Computed values

r2SCAN+rVV10 predicts that a 4-layer stack of InSe in AbbA BccB AbbA BccB stacking (sites lettered from the bottom, anions in capitals, doped by two symmetric gates, carriers at 300 K, atoms held fixed) (remark: not checked against measurements; rough if the carriers fill a light pocket) has a Fermi-level offset E<sub>F</sub> − E<sub>v</sub> at a p-type sheet carrier concentration of 3×10¹³ cm⁻² of 1 meV, a Fermi-level offset E<sub>F</sub> − E<sub>v</sub> at a p-type sheet carrier concentration of 1×10¹³ cm⁻² of 42 meV, a Fermi-level offset E<sub>F</sub> − E<sub>v</sub> at a p-type sheet carrier concentration of 0.3×10¹³ cm⁻² of 77 meV, a Fermi energy measured from the conduction band edge at a sheet electron density of 0.3×10¹³ cm⁻² of 56 meV, a Fermi energy measured from the conduction band edge at a sheet electron density of 1×10¹³ cm⁻² of 132 meV and a Fermi energy measured from the conduction band edge at a sheet electron density of 3×10¹³ cm⁻² of 339 meV.

rev-vdW-DF2 predicts that AbA/BcB/CaC-stacked 3-layer MoSe<sub>2</sub> (sites lettered from the bottom, anions in capitals, doped by two symmetric gates, carriers at 300 K, atoms held fixed) (remark: not checked against measurements; rough if the carriers fill a light pocket) has a Fermi-level offset E<sub>F</sub> − E<sub>v</sub> at a p-type sheet carrier concentration of 3×10¹³ cm⁻² of -63 meV, a Fermi-level offset E<sub>F</sub> − E<sub>v</sub> at a p-type sheet carrier concentration of 1×10¹³ cm⁻² of -7 meV, a Fermi-level offset E<sub>F</sub> − E<sub>v</sub> at a p-type sheet carrier concentration of 0.3×10¹³ cm⁻² of 33 meV, a Fermi energy measured from the conduction band edge at a sheet electron density of 0.3×10¹³ cm⁻² of -70 meV, a Fermi energy measured from the conduction band edge at a sheet electron density of 1×10¹³ cm⁻² of -36 meV and a Fermi energy measured from the conduction band edge at a sheet electron density of 3×10¹³ cm⁻² of -2 meV.